Calculated properties

DFT (PBEsol) gives the V_Sn⁰ defect in Sn4Zn (space group C2/c, #15) (30-atom simulation cell) an average outward breathing displacement of the defect's nearest neighbours of -0.065 Å and a maximum host-atom displacement of 0.346 Å. DFT (PBEsol) gives the Sr_Y defect in Al11RuY (space group C2/m, #12) (1 out of 4) a DOS within ~0.4 eV of E_F of 0.406 states/eV per atom. r2SCAN meta-GGA gives CaIr2ScTa(100) (space group I-4m2, #119) (8.7 Å thick) a mean distance to the closest neighbouring atom of 2.627 Å, a slab thickness between the outermost nuclei of 6.918 Å and a minimum atomic pair distance r_min of 2.419 Å. r2SCAN meta-GGA gives the V_Ga⁰ defect in AlBi2Ga (space group R3m, #160) (28-atom simulation cell) an average outward breathing displacement of the defect's nearest neighbours of -0.317 Å and a maximum host-atom displacement of 0.332 Å. r2SCAN+SOC predicts that the As_V defect in A15 AuV3 (space group Pm-3n, #223) (1 out of 24) has a DOS within ~0.4 eV of E_F of 1.215 states/eV per atom. SevenNet-l3i5 (machine-learned potential) predicts that FeIrSi2Y (space group I-4m2, #119) has an incompressibility of 158 GPa. HSE06 hybrid DFT gives the S_P defect in AtPSr2 (space group R-3m, #166) (1 out of 7) a calculated widest DOS gap near the Fermi level E_F of 2.338 eV and a calculated gap between the highest occupied and lowest unoccupied levels of 0.000 eV. PBEsol+U gives AlF5V(001) (space group Immm, #71) (11.3 Å thick) (remark: doubtful: it includes the strain energy of another functional's geometry) a surface energy γ of 1.03 J/m². DFT (PBEsol) predicts that Ga6Ni5(001) (space group Immm, #71) (5.9 Å thick) has a workfunction of 4.76 eV. r2SCAN meta-GGA predicts that RhV4(001) (space group C2/m, #12) (10.5 Å thick) has a workfunction of 3.82 eV. HSE06 hybrid DFT gives Ag3K3Sb2 (space group R-3m, #166) a calculated bandgap of 1.79 eV. MACE-MPA-0 (machine-learned potential) gives Co5FePd (space group R3m, #160) a C44 of 62.27 GPa, a polycrystalline Poisson's ratio ν (Hill average) of 0.314, a longitudinal sound speed in the polycrystalline material of 5.479 km s⁻¹, a polycrystalline shear wave velocity of 2.856 km s⁻¹ and an elastic-constant Debye temperature T_D of 416.6 K. TM predicts that Al2InN4Y (space group I-4, #82) has a calculated widest DOS gap near the Fermi level E_F of 1.817 eV and a calculated gap between the highest occupied and lowest unoccupied levels of 1.817 eV. r2SCAN meta-GGA predicts that B substituting for C (site 2 of 2) in Ti8C3N4 (space group C2/m) (1 in 6) has a DOS within ~0.4 eV of E_F of 0.319 states/eV per atom. r2SCAN+SOC predicts that the In_Au defect in AuBaMg2Si (space group I4mm, #107) (1 out of 5) has a DOS within ~0.4 eV of E_F of 0.374 states/eV per atom. vdW-DF-cx predicts that Mo3ReS4Se4 (space group Pmm2) has a DOS within ~0.4 eV of E_F of 0.231 states/eV per atom. MACE-MPA-0 (machine-learned potential) gives the V_Y⁰ defect in AlN2Y (space group P-4m2, #115) (32-atom supercell, elemental reference states) an E_f of 6.20 eV. r2SCAN+rVV10 predicts that F2MoO2 (space group Cmcm, #63) has a lattice parameter a of 5.505 Å, a b-axis length of 5.584 Å, a c-axis length of 8.129 Å, a calculated density of 4.412 g/cm3, a mean distance to the closest neighbouring atom of 1.774 Å and a mean interatomic distance between molybdenum and its 6 nearest neighbouring atoms of 1.935 Å. In experiments on F2MoO2 (phase not stated), the density is 3.5 g/cm³. HSE06 hybrid DFT predicts that the (001) surface of CrB4 (space group Pnnm) (4.2 Å film) has a DOS within ~0.2 eV of E_F of 0.188 states/eV per atom, a spin polarization around the Fermi energy of -12.49 % and a largest local spin magnetic moment μ_spin of 2.347 μ_B. r2SCAN meta-GGA gives Ag3Mg4Sn (space group R-3m, #166) a DOS within ~0.4 eV of E_F of 0.259 states/eV per atom. DFT (PBEsol) predicts that a (100)-oriented film of Al3V2 (approx. thickness: 9 Å, orientation: {310} (parent cubic basis), substitution: In for outermost Al) has a workfunction of 4.12 eV. HSE12 predicts that Y7LuAsP3Te4 (space group Cm) (close pair) has a DOS within ~0.4 eV of E_F of 0.287 states/eV per atom. DFT (PBEsol) gives the Ni_Fe defect in FeGa3Sr2 (space group P6_3/mmc, #194) (1 out of 6) (remark: not the ground state) a lattice parameter a of 5.858 Å, a c-axis length of 8.462 Å, a ⟨d⟩ from the doped site to its 6 NNs of 2.613 Å and a per-atom volume change ΔV/V_0 of -0.547 %. DFT (PBEsol) predicts that Sc4PtCu2Ga (space group R-3m) (remark: without LO-TO splitting) has a highest phonon wavenumber at q = 0 (without LO–TO splitting) of 244 cm-1.